ordered Mg₀.₆Zn₀.₄S [I4/mmm] was studied in r²SCANh, where its theoretical band gap equals 1.71 eV.
Nb4TaN5 [P-6m2] (+2% uniaxial strain along [0001], other dimensions held) was studied in DFT-PBEsol, where its mean distance to the nearest neighbour equals 2.232 Å, its shortest distance from N to its first shell of neighbours equals 2.230 Å and its longest distance from N to its first shell of neighbours equals 2.241 Å.
Within PBE+D3(BJ), GaInNAs [R3m] is found to have a volume of 19.3 Å³ per atom.
LiIn intermetallic [Pm3̄m] was studied in DFT-PBE, where its density of states within about 0.2 eV of the Fermi level equals 0.317 states/eV per atom and its mean Fermi velocity equals 12.19 10⁵ m/s.
Within MACE-MPA-0 (machine-learned potential), Ta4WC5 [R-3m] (+1.5% biaxial strain in the (0001) plane, other dimensions held) is found to have an energy relative to the unstrained cell of 12.69 meV/atom and a mean in-plane stress, positive in tension of 11.77 GPa.
Within DFT-PBE, the cesium gold selenide CsAuSe [Cmcm] (+2.4% uniaxial strain parallel to [100]) is found to have an energy relative to the unstrained cell of 1.755 meV/atom and a uniaxial stress, positive in tension of 0.591 GPa.
Within SevenNet-0 (machine-learned potential), ordered In₀.₄Ga₀.₄Al₀.₂N [R3m] is found to have a lowest optical phonon at the zone centre (negative if imaginary) of -68.30 cm⁻¹.
Within DFT-r2SCAN, ordered KTa₀.₅Nb₀.₅O₃ [R3m] is found to have a lattice constant a of 5.663 Å, a lattice constant c of 13.90 Å, a density of 5.782 g/cm³, a mean distance to the nearest neighbour of 2.097 Å, a shortest distance from K to its first shell of neighbours of 2.777 Å and a longest distance from K to its first shell of neighbours of 2.893 Å.